First-principles data

1. reaction between adsorbed Si<sub>3</sub>H<sub>8</sub> and one fluorine adatom giving surface-bound SiH<sub>3</sub>SiH<sub>2</sub>SiH<sub>2</sub> and HF on the Si-terminated (011) face of MnP-structured RhSi (axes chosen so that b < a < c): RPBE//rev-vdW-DF2 (remark: only an estimate, as no saddle converged) activation energy E<sub>a</sub> (reference: reactants adsorbed separately) 1.50 eV
2. bulk solid phase of AlF<sub>3</sub> in R-3c, etch reaction AlF3(s) + TMEDA(g) → AlF3(TMEDA)(g) (TMEDA = tetramethylethylenediamine): HSE06-D3(BJ)//r2SCAN+rVV10 (remark: only r2SCAN+rVV10 has a lab check's verdict) ΔE<sub>rxn</sub> per atom removed (overall reaction) 1.02 eV
3. C<sub>2</sub>H<sub>4</sub>(ads) → CH<sub>2</sub>CH(ads) + H(ads) on Si-terminated NbSi<sub>2</sub>(10-12): RPBE//rev-vdW-DF2 (remark: not checked against measurements) ΔE<sub>rxn</sub> (species adsorbed separately) -0.10 eV
4. amorphous SiO2 with 4.1 OH per nm², surface O atom (bonded to H and Si, and to Hf of the adsorbate; 0.6 Å below the adsorbate-free surface's top heavy atom) beside the adsorbed product of the step O-H* + (O)2Hf(NEtMe)2* → (O)3Hf(NEtMe)* + HNEtMe (earlier: Hf(NEtMe)4 binds at O-H and loses NEtMe as HNEtMe, then the grafted group loses NEtMe as HNEtMe to another O-H), coverage 0.69 per nm²: HSE06 ΔSCF on r2SCAN+rVV10 geometries (remark: its lab check passed, but had no case like this; one small patch, and a learned potential made the glass; the surface is metastable, as it has a lower form; the product may have lower forms) O 1s core-electron binding energy (CEBE) from the adsorbate-free substrate's vacuum level on a scale anchored to one measured line 539.32 eV, O 1s binding energy shift relative to the substrate peak 1.15 eV
5. clean Mo(110) surface, Mo(CO)6 adsorbed on a full inhibitor layer of benzotriazole (bound by benzotriazole → C6H5N3*; 2.0 per nm²), less one molecule per cell,, supercell area 1.54 nm², p<sub>gas</sub> = 10 Pa: transition-state theory on optB88-vdW//r2SCAN+rVV10 (remark: not checked against measurements; the adsorbed molecule has taken so much charge that it has all but reacted; with estimated vibrations) log10 of the fractional coverage of physisorbed or chemisorbed intact molecules in equilibrium with the gas at 250 °C, not counting reactions 0.0
6. clean TiN(100), reaction [C6H6N]* + Mo(PhEt)2 → [C6H6N]Mo(PhEt)* + PhEt (Mo(PhEt)2 = bis(ethylbenzene)molybdenum) at a full inhibitor layer of aniline (bound by aniline → C6H6N* + ½ H2; 4.5 per nm²), less one molecule per cell,, cell footprint 1.78 nm²: optB88-vdW//r2SCAN+rVV10 (remark: not checked against measurements; a structure isn't fully relaxed) E(adsorbed products) − E(separated reactants) 0.28 eV, reaction energy between isolated reactants and isolated products 1.08 eV
7. amorphous InGaZnO<sub>4</sub>, O atom (bonded to 2 In and 2 Zn; 3.55 Å from the defect) at an O vacancy holding two H (charge +2; as one H on metal and a hydroxyl; the missing O was bonded to 3 In and 1 Zn; nearest metals In at 2.0 Å, In at 2.3 Å, In at 2.4 Å, Zn at 2.4 Å and Zn at 3.0 Å): DFT (r2SCAN) (remark: such values missed their lab check; a learned potential made the glass) ¹⁷O QCC (C_Q) 1.47 MHz, electric-field-gradient (EFG) asymmetry η 0.47
8. Er-doped wurtzite GaN with Er on 25% of cation sites, zero stress, one Ga<sub>36</sub>Er<sub>12</sub>N<sub>48</sub> special quasirandom structure (SQS), single-domain: r2SCAN+rVV10 (remark: not checked against measurements) piezoelectric coefficient e<sub>33</sub> 1.58 C/m2, piezoelectric coefficient e<sub>31</sub> -0.61 C/m2, piezoelectric coefficient e<sub>15</sub> -0.32 C/m2, piezoelectric stress constant e<sub>31</sub>,f of a clamped thin film -1.34 C/m2
9. amorphous oxide with a metal composition of In:Ga:Zn = 1:3:6, Zn atom (bonded to 3 O; to 4 O without the defect; 2.38 Å from the defect) at an O vacancy (charge +2; the missing O was bonded to 2 Ga and 2 Zn; nearest metals Zn at 2.4 Å, Ga at 2.4 Å, Zn at 2.5 Å, Ga at 3.0 Å and Zn at 3.1 Å): DFT (r2SCAN) (remark: such values missed their lab check; a learned potential made the glass) ⁶⁷Zn quadrupole coupling constant (C_Q) 61.5 MHz, electric-field-gradient (EFG) asymmetry η 0.30
10. B-doped wurtzite GaN with B on 4.17% of cation sites, (0001) film, -3% biaxial strain, one Ga<sub>46</sub>B<sub>2</sub>N<sub>48</sub> SQS: DFT (PBEsol) (remark: the same calculation in r2SCAN+rVV10 missed its lab check) ε<sub>xx</sub>^∞ (x ⊥ c) 5.60, high-frequency relative permittivity ε<sub>∞</sub> along c 6.07
11. conversion of IrCl(CO)<sub>3</sub>* + SiH<sub>3</sub>* into Ir(CO)<sub>3</sub>* + SiH<sub>3</sub>Cl* on the Si-terminated IrSi(011) slab (bulk cell with b < a < c): harmonic transition-state theory on optB88-vdW//rev-vdW-DF2 (remark: the same calculation in rev-vdW-DF2 missed its lab check on barriers; only an estimate, as no saddle converged; further bonds break past the saddle) log10 of the forward reaction rate per site in s⁻¹ at unit coverages and 200 °C 2.6, log10 of the forward reaction rate per site in s⁻¹ at unit coverages and 300 °C 4.3, log10 of the forward reaction rate per site in s⁻¹ at unit coverages and 400 °C 5.5, log10 of the reverse rate constant in s⁻¹ at 300 °C, per site at unit coverages 10.6
12. Ta(CH<sub>2</sub>)(CH<sub>3</sub>)<sub>2</sub>Cl<sub>2</sub>* → Ta(CH<sub>3</sub>)<sub>2</sub>Cl<sub>2</sub>* + CH<sub>2</sub>* on Si-terminated TaSi<sub>2</sub>(10-12): optB88-vdW//rev-vdW-DF2 (remark: this method puts whole depositions too far uphill; the surface itself rearranges) ΔE<sub>rxn</sub> (species adsorbed separately) -0.24 eV
13. m-HfO<sub>2</sub>, V<sub>O</sub>–Zr<sub>Hf</sub>, O site with Hf coordination number 4 and average bond distance 2.20 Å, supercell moment 1 μB for charge -1, 0 μB for charge -2: DFT (r2SCAN) (remark: the spin is unsure; one charge would lose its carrier to a band; such barriers missed their lab check, and real ones can be far lower) classical barrier to electron trapping by the defect in charge state -1, from configuration-coordinate curves 0.22 eV, ΔE<sub>b</sub> for e⁻ capture (Marcus), initial charge state -1 0.21 eV
14. vapor-phase elimination of atomic Br from CFClBr to give CFCl: r2SCAN-D4//ωB97X-D3(BJ) (remark: not checked against measurements) D_0 2.18 eV
15. Cu<sub>2</sub>O(100) with a bridging OH density of 5.6 nm⁻², as a model of the native oxide on Cu, reaction [C4H10O3P]* + Ru(tmm)(CO)3 → [C4H10O3P]Ru(tmm)(CO)2* + CO (Ru(tmm)(CO)3 = tricarbonyl(trimethylenemethane)ruthenium) at a full inhibitor layer of butylphosphonic acid (bound by BuPO3H2 + OH* → PC4H10O3* + H2O; 5.6 per nm²), less one molecule per cell,, supercell area 1.43 nm², p<sub>gas</sub> = 10 Pa: transition-state theory on rev-vdW-DF2//r2SCAN+rVV10 (remark: not checked against measurements; from a constrained structure, not a true saddle; other bonds change too; the reference layer relaxed to a lower form; with estimated vibrations) log10 of the first-order rate constant for reaction of the adsorbed species, in s⁻¹, at 250 °C -34.2
16. free pair of neutral potassium and rhodium atoms, state: lowest found, energy reference: free atoms: scalar-relativistic MP2 (remark: not checked against measurements) interaction energy ΔE<sub>int</sub> at 1.8 Å -0.109 eV, interaction energy ΔE<sub>int</sub> at 2 Å -1.363 eV
17. CoSi in P213, Ru on Co's site: DFT (PBEsol) (remark: not checked against measurements) defect formation energy relative to the lowest-energy Ru site at the Co-rich limit where a native defect becomes spontaneous 0.00 eV, defect formation energy relative to the lowest-energy Ru site at the Si-rich limit where a native defect becomes spontaneous 0.00 eV, ΔE<sub>f</sub> relative to the most stable Ru site (midpoint chemical potentials) 0.00 eV
18. monoclinic Ga<sub>2</sub>O<sub>3</sub>, O<sub>i</sub>–Al<sub>Ga</sub>, charge +1, spin 1/2, on the Ga site with 6 O at a mean 2.00 Å, about C1 symmetry, nucleus: Al with 6 O at 1.84 to 1.98 Å, part of the defect, 1.91 Å from the atom with the most spin: PBEsol on HSE06 geometries ²⁷Al quadrupolar coupling constant -2.73 MHz, Voronoi atomic spin population ρ 0.001 electrons
19. gaseous NbO⁺, triplet, cation of: niobium monoxide: B2GP-PLYP-D3(BJ)//ωB97X-D3(BJ) (remark: the singlet is spin-contaminated, so the true gap is probably about twice this) E<sub>el</sub>(S = 0) − E<sub>el</sub>(S = 1) 0.24 eV
20. the gas-phase dissociative electron attachment e⁻ + Ga(dmae) → Ga + dmae⁻, dmae: 2-dimethylaminoethoxo: ωB97M-V//ωB97X-D3(BJ) (remark: not checked against measurements) thermochemical threshold at 0 K 2.65 eV
21. bixbyite In<sub>2</sub>O<sub>3</sub>, Zn<sub>In</sub>–C<sub>O</sub>, q = +3, point group C1: DFT (r2SCAN) mean C–O distance (defect C to 2 O neighbours) 1.284 Å, net integrated spin magnetization 0 μ_B
22. clean 2×1-reconstructed Si(001) with two top layers of Ge, neutral Al atom on Si's site, cell cross-section 2.36 nm² parallel to the surface: r2SCAN+rVV10 (remark: this method missed its lab check; includes a rearrangement of the surface) segregation energy from layer 9 to layer 3 (beneath a dimer row), negative if favorable -0.65 eV
23. dissociative electron ionisation of an isolated VF<sub>3</sub> molecule giving neutral VF<sub>2</sub>, F⁺ and 2 outgoing electrons: ωB97M-V//ωB97X-D3(BJ) (remark: not checked against measurements) thermochemical threshold at 0 K 22.56 eV
24. oxygen-deficient ferroelectric o-phase HfO<sub>2</sub> (Pca2_1), uncompensated, O-site vacancy fraction 1.56%, fully relaxed Hf<sub>32</sub>O<sub>63</sub> supercell: r2SCAN+rVV10 (remark: not checked against measurements) a-axis lattice constant 5.230 Å, lattice parameter b 5.017 Å, c-axis lattice constant 5.035 Å